Calculated properties

## monoclinic Cr₂O₅B (C2/c)
r²SCAN+U results
remark: the magnetic order is undecided
largest local moment: 2.15 Bohr magnetons
magnetization: 0.81 T
Fermi-level spin polarization magnitude: 100 %
energetic preference for ferromagnetism over the lowest-lying alternative ordering: 3 meV per magnetic atom

## orthorhombic CoTa₃B₄ (Pnma)
r2SCAN meta-GGA results
largest local moment: 1.18 Bohr magnetons
magnetization: 0.00 T
Fermi-level spin polarization magnitude: 0.00 %
energetic preference for ferromagnetism over the lowest-lying alternative ordering: -4 meV per magnetic atom